Simulation summary

compound & space group & method & result \\
\hline
C13H14Cl2N2Zn & P21/m, no. 11 & r²SCAN+rVV10 & convex hull distance ΔE_hull 150 meV per atom; cohesive energy (E_coh) 4.78 eV atom⁻¹; ρ_calc 1.68 g/cm³ \\
β-FeP4 & C2/c, no. 15 & r²SCAN & B_0 147 GPa \\